orthorhombic MgSc3N in No. 65 by BEEF-vdW (remark: doubtful: the average over energy may be far from the value at the Fermi level itself, and can even change the other way) => density of states within about 0.2 eV of the Fermi energy 0.871 states/eV per atom